Calculated properties

C2H6* → 2 CH3* on Ir(211) / harmonic transition-state theory on rev-vdW-DF2 (remark: this method missed its lab check on barriers) / log10 of the forward rate constant in s⁻¹ at 200 °C: -2.0 / log10 of the forward rate constant in s⁻¹ at 300 °C: 0.5 / log10 of the forward rate constant in s⁻¹ at 400 °C: 2.3 / base-10 logarithm of the per-site reverse rate constant in s⁻¹ at 300 °C and unit coverages: -6.8 / log10 of the reactive sticking probability at 300 °C: -10.8
Cl-Si(100) surface (2×1, 1 Cl on each dimer atom), etch step (*Ge)2(*GeCl)SiCl + HCl(g) → (*Ge)(*GeCl)SiCl2 + *GeH (HCl breaking the Si-Ge back bond; Ge in place of three of the site's Si neighbours), lateral cell size: 1.18 nm² / HSE06-D3(BJ)//r2SCAN+rVV10 (remark: r2SCAN+rVV10 missed its lab check on barriers; a higher saddle may lie on the way) / Ea (from the adsorbed state): 1.80 eV / ΔE‡ measured from the separated reactants: 1.62 eV / reverse barrier height: 1.32 eV / overall Ea (max. rise from any state to a later state): 1.80 eV
amorphous In-Ga-Zn oxide (In:Ga:Zn = 2:1:1), O atom (bonded to 1 In, 1 Ga and 1 Zn; to 1 In, 2 Ga and 1 Zn without the defect; 2.80 Å from the defect) at interstitial H (charge -1; as H on metal; nearest metals Ga at 1.9 Å, In at 2.0 Å, Zn at 2.5 Å, In at 3.0 Å and In at 3.1 Å) / LAK on r2SCAN geometries (remark: such values missed their lab check; a learned potential made the glass; usually not the lowest form at this charge) / C_Q (e²qQ/h) of ¹⁷O: 3.82 MHz
lone potassium atom on a free-standing one-layer 1T-HfSe2 membrane with one missing Se atom in the top face / rev-vdW-DF2 on r2SCAN+rVV10 geometries (remark: not checked against measurements; may not be converged) / activation energy for passing through the sheet from above, starting from the landing site: 4.48 eV / activation energy for passing through the sheet from below, starting from the landing site: 4.55 eV
gas-phase dissociation NbEtF4⁺ → NbEtF3⁺ + F / ωB97M-V//ωB97X-D3(BJ) (remark: not checked against measurements) / ΔE_diss(0 K): 3.32 eV
gas-phase reaction [AlH2(vinyl)]2 → 2 AlH2(vinyl) / r2SCAN-D4//PBE0-D3(BJ) (remark: not checked against measurements) / ΔH_diss(298 K): 145.5 kJ/mol
SiC in F-43m, intrinsic stacking fault on (111), under 3% tensile strain along the plane's normal, counting the work against that constant stress / HSE06 on r2SCAN geometries (remark: not checked against measurements) / planar fault energy: -15.1 mJ/m²
V_O near the Al2O3/4H-SiC(0001) interface, 0.8 Å into the amorphous Al2O3 from interface 1, the Si face, (0001), of 4H-SiC against Al2O3, at a site bonded to 1 Al + 1 Si / HSE06 (remark: one site in one model; a metastable level; includes a wider rearrangement of the stack; this method missed its lab check) / +1/0 trap level above the valence band edge of 4H-SiC: 1.04 eV / E_CBM − ε(+1/0) in 4H-SiC: 2.09 eV / defect level (+1/0) above EV of a-Al2O3: 2.74 eV / EC − Et (+1/0, a-Al2O3): 2.70 eV
TiN(100) (clean surface), reaction MoCl5 → MoCl4* + Cl* at a full inhibitor layer of butylphosphonic acid (bound by BuPO3H2 → PC4H10O3* + ½ H2; 5.6 per nm²), less one molecule per cell,, 1.78 nm² slab cell, gas phase at 10 Pa / transition-state theory on r2SCAN+rVV10 (remark: not checked against measurements; a product has no bond to the surface, and might desorb; an unconfirmed saddle; each molecule is taken to wait as the bound ion; the adsorbed precursor is ionized, so this holds only at about one per cell; the product can fall back, so it assumes a further step that takes 1 s; with estimated vibrations) / log10 of the net rate per site in s⁻¹ at 250 °C, for this reaction in the absence of competing ones: 1.6 / log10 of the net rate per site in s⁻¹ at 400 °C, for this reaction in the absence of competing ones: -0.1 / log10 of the net rate per site in s⁻¹ at 550 °C, for this reaction in the absence of competing ones: -2.7
amorphous HfO2 with 6.7 OH per nm², after replacing 5.0 OH per nm² by Cl, 1.20 nm² cell / r2SCAN+rVV10 (remark: a rebuilt layer, which a real surface needn't reach; from a provisional projection; one patch of a glass that a learned potential made) / mean ICOHP of the intact Hf–O back bonds before modification, for surface Hf bonded to 1 Cl of the added atoms: -4.46 eV / avg. ICOHP (Hf–O back bonds, intact), after modification, surface Hf bound to 1 added Cl: -4.51 eV
amorphous phase of In-Ga-Zn-O with 3:1:2 cation stoichiometry, O atom (bonded to 1 Ga and 2 Zn at 1.86 to 1.94 Å), no defects, quench #5 / r2SCAN (remark: such values missed their lab check; a learned potential made the glass) / C_Q (e²qQ/h) of ¹⁷O: 5.07 MHz / asymmetry parameter of the nuclear quadrupole interaction: 0.53
amorphous InZnO_x (In/Zn = 1/1), In atom (bonded to 5 O; to 6 O without the defect; 2.38 Å from the defect) at an O vacancy (charge +2; the missing O was bonded to 3 In and 1 Zn; nearest metals Zn at 2.1 Å, In at 2.4 Å, In at 2.6 Å, In at 2.7 Å and Zn at 2.8 Å) / LAK on r2SCAN geometries (remark: such values missed their lab check, which had only other elements; a learned potential made the glass) / ¹¹⁵In NQCC (C_Q): -123 MHz
adsorbed H2Se on an unsupported MoS2 monolayer, non-dissociative adsorption, θ = 0.72 nm⁻² / r2SCAN+rVV10 / d_min(Se_ads···S_surf), nonbonded: 3.45 Å / largest change in Se–H bond distance upon adsorption: 0.004 Å
amorphous InGaO_x (In/Ga = 3/1), O atom (bonded to 3 In; 3.74 Å from the defect) at interstitial H (charge -1; as a hydroxyl; nearest metals Ga at 2.5 Å, Ga at 2.5 Å, In at 2.5 Å, In at 2.6 Å and In at 2.7 Å) / LAK on r2SCAN geometries (remark: such values missed their lab check; a learned potential made the glass; metals trap two of the electrons, and in HSE06 such forms are almost never as stable as charge +1) / C_Q (e²qQ/h) of ¹⁷O: -3.17 MHz
gas-phase reaction Zn(iPr)Cl → ZnCl + iPr / PBE0-D3(BJ) (remark: the same calculation in ωB97M-V missed its lab check) / bond-breaking enthalpy at 298 K: 253.3 kJ/mol / entropy of reaction at 298 K and 1 bar: 173 J/(mol K)
the gas-phase dissociative electron attachment e⁻ + Sn(NMe2)2 → Sn(NMe2) + NMe2⁻ / ωB97M-V//ωB97X-D3(BJ) (remark: not checked against measurements) / thermodynamic threshold energy at 0 K: 2.05 eV
Sn-substituted 4H-SiC (P63mc, 6.25% of C atoms replaced, dopant density 3.0×10²¹ cm⁻³), periodically repeated neutral dopants, h site coordinated by 4 Si, r2SCAN lattice constants of the pristine host, site symmetry 3m, no SOC / r2SCAN (remark: not checked against measurements; another form is close in energy, and other methods may prefer it; the doped cell is a semimetal) / calculated mean energy of the second-lowest Sn p level in the gap (above the valence band edge): 2.52 eV / calculated bottom of the second-lowest Sn p level in the gap (above the valence band edge): 2.34 eV / calculated top of the second-lowest Sn p level in the gap (above the valence band edge): 3.04 eV / filling of the second-lowest Sn p level in the gap: 14 % / share on Sn of the second-lowest Sn p level in the gap: 36 %
amorphous Si3N4 surface terminated with 4.3 NH2 and 4.3 NH per nm², etch step (*N)SiF3 + HF(g) → *NH + SiF4(g) (HF breaking the last Si-N back bond; once the site has reacted with 2 HF; the site also has a dative bond to *NH2), 1.16 nm² surface cell, reaction at Si breaking its 1.73 Å bond, initial-state bond distances 1.61, 1.61, 1.63 Å (F) and 1.73, 2.15 Å (N) / r2SCAN+rVV10 (remark: one patch of a glass that a learned potential made; one site of one small amorphous model; the surface is metastable, as it has a lower form) / vacuum-aligned HOMO level of the starting slab: -4.94 eV / LUMO level of the slab before the etch step (E_vac = 0): -0.98 eV
GaAs(110), with one OH on each top Ga and one H on each top As, Si atom (in C3H9Si; bonded to 3 C, and to O of the surface) of the adsorbed product of the step O-H* + SiMe3(NMe2) → O-SiMe3* + HNMe2, coverage 0.74 per nm² / PBEsol ΔSCF on r2SCAN+rVV10 geometries (remark: its lab check passed, but had no case like this; the surface is metastable, as it has a lower form; the product may have lower forms) / Si 2p3/2 XPS peak position on a binding-energy scale zeroed at the adsorbate-free surface's vacuum level and calibrated with one measured line: 105.05 eV
W(110) (clean surface), ordered monolayer of the thiol C4H10S (R-SH → RS* + ½ H2, R = butyl), coverage 4.72 molecules nm⁻², 1 per surface cell / BEEF-vdW on rev-vdW-DF2 geometries (remark: this kind of calculation missed its lab check; such changes were mostly too negative) / ΔΦ: -1.89 eV
pentascandium octachloride in #12 / r2SCAN+rVV10//rev-vdW-DF2 (remark: not checked against measurements; has imaginary modes; open d shells are described poorly without a U; counts from a magnetic state of an element, which rev-vdW-DF2 finds nonmagnetic) / Gibbs free energy of formation at 200 °C from solid Sc and Cl2 gas at 1 bar (harmonic approximation): -1.879 eV atom⁻¹ / Gibbs free energy of formation at 300 °C from solid Sc and Cl2 gas at 1 bar (harmonic approximation): -1.830 eV atom⁻¹ / Gibbs free energy of formation at 400 °C from solid Sc and Cl2 gas at 1 bar (harmonic approximation): -1.781 eV atom⁻¹
gas-phase reaction SeH(NEtMe) → Se + HNEtMe / PBE0-D3(BJ) (remark: not checked against measurements; the products need a change of spin) / Δ‡H at 298 K (one step): 133.1 kJ/mol / molar entropy of activation for one step at 298 K and 1 bar: -4 J/(mol K)
(001)-oriented polar orthorhombic HfO2 (space group Pca2_1) between short-circuited (111)-oriented aluminum electrodes, 8 cation planes thick, fcc Al strained to fit the film, abrupt single-domain model, polarization counted from cubic fluorite, planes counted from the interface that the polarization points away from / r2SCAN+rVV10 (remark: not checked against measurements; the electrode is strained by up to 7.3%) / LDOS at EF (cation plane 7): 0.012 per eV per cation / LDOS at EF (cation plane 8): 0.27 per eV per cation
gas-phase reaction Ga(NMe2)3 → GaH(NMe2)2 + MeN=CH2 / PBE0-D3(BJ) (remark: not checked against measurements) / reaction enthalpy at 298 K: 119.2 kJ/mol / entropy of reaction at 298 K and 1 bar: 179 J/(mol K)
InAs (F-43m) at a substitutional C doping level of 6.6×10²⁰ cm⁻³ (In-site dopant fraction x = 3.7%), periodic doping, neutral charge state, lattice vectors held at pristine r2SCAN+rVV10 values, SOC off / r2SCAN (remark: not checked against measurements; its carriers are neither clearly free nor bound) / ΔE_VBM (doped minus undoped, host cores aligned): -0.028 eV / valence-band-edge spectral weight after doping: 94 % / C contribution to the valence band maximum: 0.2 %
hydroxylated α-Al2O3(0001), with 15.3 bridging OH per nm², reaction O-H* + O-Co(C5H5)* → (O)2Co* + CpH (later ligand exchange; following O-H* + CoCp2 → O-Co(C5H5)* + CpH; the grafted Co is bonded to one O and two OH of the surface), 1.37 nm² cell / transition-state theory on r2SCAN+rVV10 (remark: this method missed its lab check on barriers; a spin crossing wasn't calculated; the products lie above the transition state; the reference surface isn't in its lowest form; the surface rearranged as it relaxed) / log10[k(100 °C)/s⁻¹], starting from the first state of the path: -4.7 / log10[k(200 °C)/s⁻¹], starting from the first state of the path: -1.2 / log10[k(300 °C)/s⁻¹], starting from the first state of the path: 1.2 / log10[k(400 °C)/s⁻¹], starting from the first state of the path: 2.8
In,Nb-codoped polar orthorhombic Hf0.5Zr0.5O2 (Pca2₁) with 12.5% In and 12.5% Nb on the cation sites, cell and ions relaxed to zero stress, single Hf12Zr12In4Nb4O64 SQS cell / PBEsol / direction-averaged clamped-strain static permittivity: 26.1 / static dielectric tensor component ε11 at fixed strain, with 1 along the long axis a: 22.8 / static relative permittivity εr along the b axis at constant strain: 28.6 / low-frequency dielectric constant along [001], the polar axis, at constant strain: 27.0
reactant complex of the gas-phase addition Mo((CH3)3CN)2(N(CH3)2)2 + H2O → Mo((CH3)3CNH)((CH3)3CN)(N(CH3)2)2(OH), calculated as a singlet / ωB97X-D3(BJ) / hydrogen–oxygen distance for the bond that the reaction cleaves: 0.98 Å / H-O MBO (bond broken on reaction): 0.95 / Mo-O bond distance (bond that forms during the reaction): 3.70 Å / MBO(Mo–O) for the bond formed during the reaction: 0.08 / H-N bond distance (bond that forms during the reaction): 3.10 Å / MBO(H–N) for the bond formed during the reaction: 0.00
Ge–O bond cleavage in GeCl3-OGeH3 (a cluster model of GeO2) by H3PO4 in aqueous solution, with 3 extra explicit water molecules and 1 M etchant, via an associative route / ωB97M-V/C-PCM//B3LYP-D4 (remark: this method missed its lab check; the change with temperature is unreliable) / per-bond log10 TST rate (rate in s⁻¹) for 1 M etchant at T = 80 °C: 2.7 / per-bond log10 TST rate (rate in s⁻¹) for 1 M etchant at T = 160 °C: 2.5
dissociation of adsorbed CHOH into COH* and H* on Si-terminated NbSi2(10-12) / harmonic transition-state theory on optB88-vdW//rev-vdW-DF2 (remark: the same calculation in rev-vdW-DF2 missed its lab check on barriers) / base-10 logarithm of the per-site reverse rate constant in s⁻¹ at 300 °C and unit coverages: 6.5
otherwise H-covered Si(001) with a (2×1) reconstruction, reaction I* + H* → HI(g) (recombinative desorption) at neighbouring atoms of two dimers in one row (Ge-I and Ge-H), 2.36 nm² simulation cell / r2SCAN+rVV10 (remark: this method missed its lab check on barriers; no saddle was found) / activation energy: 2.71 eV
rhodium indium lead sulfide (Rh3InPbS2) in #166, cell and coordinates from the r²SCAN meta-GGA / LAK + Boltzmann transport with a constant mean free path (remark: the same calculation in r2SCAN missed its lab check; so anisotropic that a polycrystal's value can lie far from the mean) / apparent carrier density 1/(e·abs(⟨RH⟩)) at 295 K: 0.559 ×10²² cm⁻³ / Hall mobility per nm of mean free path at 295 K: 2.42 cm²/Vs